Simulation summary

PET-OMAD-S (machine-learned potential) predicts that Pb4MgTeSe4 (#87) (using the Pb4CdTeSe4 cell parameters) (remark: without LO-TO splitting) has a top zone-centre optical mode of 160 1/cm.